Compound  Space group  System  Functional  Remark  Result
CH3NCH adsorbed on the Si-terminated CoSi2(111) surface precovered with 13.5 Si atoms/nm²  -  slab cell with a surface area of 1.12 nm²  r2SCAN+rVV10//rev-vdW-DF2  the same calculation in rev-vdW-DF2 missed its lab check on clean surfaces; the surface itself rearranges  formation energy relative to CH4(g), NH3(g) and H2(g) 2.00 eV; coverage-induced change in adsorption energy from the clean surface (positive if weaker) -0.04 eV
loss of one H atom from adsorbed AlH(CH3)2I to the surface, forming Al(CH3)2I* and H*, on Al-terminated Al3Ti(110)  -  -  rev-vdW-DF2  this method missed its lab check; a bond is so stretched that an adsorbate may be little more than its pieces  reaction barrier measured from the adsorbed reactant 0.14 eV
aqueous oxidation of the Si-H bond of Si(OH)-H on an edge of a ten-atom cage cut from silicon and capped with H, as on a (100) face (a cluster model of silicon) by H2O2  -  extra explicit H2O: 3, etchant: 1 mol/L, reaction type: multistep oxidation  ωB97M-V/C-PCM//B3LYP-D4  this method missed its lab check  Gibbs free energy barrier at 25 °C (largest rise from the reactants or any preceding minimum) 126.6 kJ/mol; log10 of the pseudo-first-order Eyring rate constant per bond in s⁻¹ at 25 °C and 1 mol/L etchant -9.4
rutile TiO2  P4_2/mnm  As_O center  DD-RSH-CAM  this charge state isn't settled  nearest-neighbour As–O distance, charge state +5 1.73 Å; displacement of As from the lattice site in charge state +5 1.49 Å; nearest-neighbour As–O distance, charge state +4 1.72 Å; displacement of As from the lattice site in charge state +4 1.48 Å; nearest-neighbour As–Ti distance, charge state -1 2.39 Å; displacement of As from the lattice site in charge state -1 0.63 Å
tungsten (110) surface, bare before adsorption, with 10.6 × 10¹⁴ Cl atoms/cm² adsorbed  -  reaction Cl(g) → Cl(surface), 0.85 nm² slab cell  rev-vdW-DF2//r2SCAN+rVV10  r2SCAN+rVV10 missed its lab check  ΔEr averaged over coverage from 0 to this value -3.84 eV
β-Ga2O3 (space group C2/m) doped with 3.2×10²¹ cm⁻³ Br (5.56% substitution on the O sublattice)  -  periodic array of neutral dopants, site beside 3 Ga (1 of them tetrahedral), at the undoped r2SCAN lattice, no spin-orbit coupling  r2SCAN meta-GGA  the same calculation in HSE06 missed its lab check; forms that distort the whole host were lower  Fermi level position with respect to the valence band edge (EF − Ev) 4.436 eV; upward shift of the absorption onset energy 1.485 eV; electron optical mass 0.656 m₀; unscreened Drude plasma energy 2.58 eV
H interstitial near the amorphous Al2O3/amorphous InGa3Zn2O8 interface  -  depth of 5.5 Å in amorphous InGa3Zn2O8 from interface 2, 1 O neighbor(s) in charge state +1, 2 Ga neighbor(s) in charge state -1, EF = E_VBM of a-InGa3Zn2O8, referenced to molecular H2  HISS  one site in one model; not checked against measurements  defect formation energy E_f for q = +1 -4.01 eV; defect formation energy E_f for q = 0 2.32 eV; defect formation energy E_f for q = -1 4.48 eV
free-standing fluorite (Fm-3m) CeO2(111) slab with 2 cation layers  -  without adsorbed species  HSE06 on r2SCAN+rVV10 geometries  not checked against measurements; the k-mesh can miss a band edge  electron affinity from the bulk CBM, averaged over both surfaces 3.81 eV
gaseous GeCl3(OiPr)  -  name: trichloro(isopropoxy)germane  B2GP-PLYP-D3(BJ)//ωB97X-D3(BJ)  not checked against measurements; the ion is at best metastable  IP_ad 9.91 eV
the gas-phase ion-pair formation e⁻ + InCl2(NH3) → InCl(NH3)⁺ + Cl⁻ + e⁻  -  -  r2SCAN-D4//ωB97X-D3(BJ)  not checked against measurements  thermochemical reaction threshold ΔE(0 K) 6.93 eV
a-InGaZnO (In:Ga:Zn = 2:1:2)  -  In atom (bonded to 5 O; 3.92 Å from the defect) at an O vacancy holding one H (charge -1; as H on metal; the missing O was bonded to 3 In; nearest metals In at 2.1 Å, In at 2.1 Å, In at 2.2 Å, Ga at 3.3 Å and In at 3.3 Å)  HSE06 on r2SCAN geometries  such values missed their lab check, which had only other elements; a learned potential made the glass; metals trap two of the electrons, and in HSE06 such forms are almost never as stable as charge +1  nuclear quadrupole interaction constant C_Q(¹¹⁵In) 364 MHz
bare (111) face of platinum  -  reaction [C4H9S]* + Hf(NMe2)4 → NMe2* + [C4H9S]Hf(NMe2)3 (Hf(NMe2)4 = tetrakis(dimethylamido)hafnium) at a full inhibitor layer of butanethiol (bound by BuSH → C4H9S* + ½ H2; 5.4 per nm²), 1.67 nm² periodic slab, gas held at 10 Pa  transition-state theory on r2SCAN+rVV10  not checked against measurements; a surface atom is drawn up, over an unknown barrier; an inhibitor lifts off the surface, over an unknown barrier; from a constrained structure, not a true saddle; with estimated vibrations  log10 A (s⁻¹), reaction from the adsorbed state, 250 °C 9.2; log10(k/s⁻¹) from the adsorbed state at 250 °C -22.9
gaseous LaOCl⁻  -  doublet, anion of: chlorooxolanthanum  ωB97X-D3(BJ)  -  vibrational wavenumber in the harmonic approximation (mode 1 out of 3, lowest first) 126 cm-1; vibrational wavenumber in the harmonic approximation (mode 2 out of 3, lowest first) 267 cm-1; vibrational wavenumber in the harmonic approximation (mode 3 out of 3, lowest first) 758 cm-1
amorphous Al2O3 with 7.2 OH/nm²  -  reaction OH* + benzotriazole → C6H4N3* + H2O, 1.11 nm² periodic slab, gas held at 10 Pa  transition-state theory on r2SCAN+rVV10  not checked against measurements; one patch of a glass that a learned potential made; other bonds change too; the slab has a lower form  Arrhenius activation energy for product desorption into the gas phase at 250 °C 0.75 eV; log10 of the frequency factor for desorption of the gaseous product in s⁻¹ at 250 °C 17.3; log10 of the rate coefficient for desorption of the gaseous product in s⁻¹ at 250 °C 10.0
hydrogen-terminated 4H-SiC (0001) with bilayer-height steps  -  reaction H(g) + H* → H2(g) (abstraction by a radical) at a surface C atom at a step's edge, in-plane supercell area 2.62 nm²  transition-state theory on HSE06-D3(BJ)//r2SCAN+rVV10  r2SCAN+rVV10 missed its lab check on barriers  log10 of the rate in s⁻¹ per unoccupied site for gas-phase reactant at 1 Torr crossing the barrier at 1100 °C 4.7; log10 of the rate in s⁻¹ per unoccupied site for gas-phase reactant at 1 Torr crossing the barrier at 1350 °C 4.8; log10 of the rate in s⁻¹ per unoccupied site for gas-phase reactant at 1 Torr crossing the barrier at 1600 °C 4.9
a-InGaZnO (In:Ga:Zn = 1:3:2)  -  In atom (with a share of the trapped electrons; neighbours O at 2.15, 2.22, 2.23 and 2.36 Å; nearest metal Zn at 2.52 Å; 2.73 Å from the defect) at an O vacancy holding one H (charge -1; as H on metal; the missing O was bonded to 1 In, 1 Ga and 2 Zn; nearest metals Ga at 1.5 Å, Zn at 1.9 Å, Zn at 2.6 Å, In at 2.7 Å and Ga at 3.6 Å)  r2SCAN ΔSCF  not checked against measurements; a learned potential made the glass; it may ionize in a larger cell; metals trap two of the electrons, and in HSE06 such forms are almost never as stable as charge +1; without the cell's charged background, about 0.2 eV higher per unit of positive charge  XPS chemical shift ΔEb of the In 3d level relative to its mean in the defect-free film -0.79 eV